{"formula": "tetragonal NbNi₅Zn₂", "sg": "I4/mmm, tetragonal", "xc": "r²SCAN", "Nb-4d N(E_F) per eV per Nb atom": 0.52, "Ni-3d N(E_F) per eV per Ni atom": 0.29, "Zn-3d N(E_F) per eV per Zn atom": 0.008}
{"formula": "tetragonal AuAlSn", "sg": "P4/nmm, tetragonal", "xc": "r²SCAN", "Au-5d N(E_F) per eV per Au atom": 0.089, "Al-3p N(E_F) per eV per Al atom": 0.22, "Sn-5s N(E_F) per eV per Sn atom": 0.11, "Sn-5p N(E_F) per eV per Sn atom": 0.36}
{"formula": "tetragonal Zr₁₂TiZn₃", "sg": "P4/mmm, tetragonal", "xc": "r²SCAN", "Zr-4d N(E_F) per eV per Zr atom": 0.95, "Ti-3d N(E_F) per eV per Ti atom": 1.00, "Zn-3d N(E_F) per eV per Zn atom": 0.013}
{"formula": "monoclinic Sr₂Mn₂P₂N", "sg": "C2/m, monoclinic", "xc": "r²SCAN", "Sr-4d N(E_F) per eV per Sr atom": 0.065, "Mn-3d N(E_F) per eV per Mn atom": 0.32, "P-3p N(E_F) per eV per P atom": 0.24, "N-2p N(E_F) per eV per N atom": 0.12}
{"formula": "cubic FeCoNiZn", "sg": "F4̄3m, cubic", "xc": "r²SCAN", "Fe-3d N(E_F) per eV per Fe atom": 0.095, "Co-3d N(E_F) per eV per Co atom": 0.15, "Ni-3d N(E_F) per eV per Ni atom": 0.13, "Zn-3d N(E_F) per eV per Zn atom": 0.009}
{"formula": "tetragonal CeOsGe₃", "sg": "I4mm, tetragonal", "xc": "r²SCAN", "Ce-5d N(E_F) per eV per Ce atom": 0.26, "Ce-4f N(E_F) per eV per Ce atom": 1.05, "Os-5d N(E_F) per eV per Os atom": 0.57, "Ge-4s N(E_F) per eV per Ge atom": 0.050, "Ge-4p N(E_F) per eV per Ge atom": 0.22}
{"formula": "monoclinic Rh₈AuB₅", "sg": "C2/m, monoclinic", "xc": "r²SCAN", "Rh-4d N(E_F) per eV per Rh atom": 0.62, "Au-5d N(E_F) per eV per Au atom": 0.15, "B-2p N(E_F) per eV per B atom": 0.10}
{"formula": "rhombohedral Mg₃MnRh₃", "sg": "R3̄m, rhombohedral", "xc": "r²SCAN", "Mn-3d N(E_F) per eV per Mn atom": 0.29, "Rh-4d N(E_F) per eV per Rh atom": 0.48}